Computed values

gaseous Ta(NtBu)H3, name: (tert-butylimido)trihydridotantalum by binary-encounter-Bethe (BEB) theory on G0W0 levels//ωB97X-D3(BJ) (remark: not checked against measurements) => Maxwellian-averaged ionization rate coefficient at an electron temperature of 2 eV 5.1e-16 m³/s, Maxwellian-averaged ionization rate coefficient at an electron temperature of 3 eV 4.4e-15 m³/s, Maxwellian-averaged ionization rate coefficient at an electron temperature of 5 eV 2.9e-14 m³/s, Maxwellian-averaged ionization rate coefficient at an electron temperature of 10 eV 1.5e-13 m³/s
transition state of the gas-phase ligand exchange MoH2(EtCp)2 + Zn(C2H5)2 → MoH(C2H5)(EtCp)2 + ZnH(C2H5), singlet pathway by ωB97X-D3(BJ) => bond-breaking Mo···H distance 2.71 Å, Mayer bond index of the breaking Mo···H bond 0.15, bond-breaking Zn···C distance 2.06 Å, Mayer bond index of the breaking Zn···C bond 0.72, distance between the Mo and C atoms of the bond being made 3.16 Å, Mo–C Mayer bond order (forming bond) 0.21
the gas-phase ion-pair formation e⁻ + Pt(OH)(Me-amd) → Pt(Me-amd)⁺ + OH⁻ + e⁻, Me-amd: N,N'-dimethylacetamidinato by ωB97M-V//ωB97X-D3(BJ) (remark: not checked against measurements) => thermochemical threshold at 0 K 8.64 eV
rs-AlN with 4.17 cation% Sr and 4.17 cation% Si, zero stress, one Al44Sr2Si2N48 special quasirandom structure (SQS) by PBEsol (remark: the same calculation in r2SCAN+rVV10 missed its lab check) => relative energy with respect to the wurtzite phase 316.4 meV per formula unit
alpha-Al2O3 [R-3c], interstitial Ta, charge +1, spin 1, about S6 symmetry, nucleus: Al with 6 O at 1.85 to 1.98 Å, 5.15 Å from the atom with the most spin, mean of 6 alike by HSE06 (remark: the isotropic part lacks core polarization) => ²⁷Al principal hyperfine constant A_ii (smallest in magnitude) 0.45 MHz, intermediate-magnitude principal value of the ²⁷Al hyperfine tensor 0.47 MHz, largest-magnitude principal value of the ²⁷Al hyperfine tensor 1.03 MHz
pristine Cu(110), surface Cu atom (bonded to 7 Cu, and to Si of the adsorbate; level with the adsorbate-free surface's top heavy atom) beside the adsorbed product of the step SiH4 → SiH3* + H*, surface concentration Γ = 0.93 nm⁻² by PBEsol ΔSCF on r²SCAN+rVV10 geometries (remark: its lab check passed, but had no case like this; the product may have lower forms) => Cu 2p3/2 core-level binding energy (CLBE, Fermi-level reference, aligned to one measured peak) 932.58 eV, Cu 2p3/2 BE shift from the substrate signal -0.23 eV
pristine (110) facet of rutile-phase GeO2, etch step *Ge + *OH + HBr(g) → *Ge-Br + H2O(g) (HBr turning OH into H2O; once the site has reacted with 1 HBr), simulation cell of 1.07 nm² by rev-vdW-DF2//r²SCAN+rVV10 (remark: not checked against measurements; sensitive to the slab's thickness) => ΔE‡ relative to the adsorbed reactants 0.06 eV, E(TS) − E(separated reactants) -0.48 eV, energy barrier for the back reaction from the adsorbed product complex 0.17 eV
non-crystalline HfO2 carrying 6.7 fluorine atoms per nm² of surface, surface Hf atom (bonded to 3 O and 4 F, and to N of the adsorbate; 2.6 Å below the adsorbate-free surface's top heavy atom) beside intact adsorbed SiMe3(NHSiMe3), surface concentration Γ = 0.84 nm⁻² by r²SCAN on r²SCAN+rVV10 geometries (remark: one small patch, and a learned potential made the glass; the surface is metastable, as it has a lower form) => atoms-in-molecules (AIM) charge on Hf in the ground state 2.70 e, Hf Bader charge (core-hole state, incl. hole charge) 2.84 e